When YTl<sub>2</sub>BiSe<sub>2</sub>S<sub>2</sub> in P2/m is calculated with r2SCAN, the directional harmonic mean hole mass ⟨1/m<sub>h</sub>*⟩⁻¹ is 0.463 m_0, the maximum zone-centre phonon frequency ω<sub>max</sub> of the modelled cell is 243.1 cm^-1 and the enthalpy of mixing ΔH<sub>mix</sub> from the P2/m end members YTl<sub>2</sub>BiS<sub>4</sub> and YTl<sub>2</sub>BiSe<sub>4</sub> is 1.901 meV atom⁻¹. When L21 MnPd<sub>2</sub>In (-1.5% biaxial strain in the (001) plane) is calculated with PBEsol (remark: without LO-TO splitting), the top zone-centre optical mode is 191 cm^-1.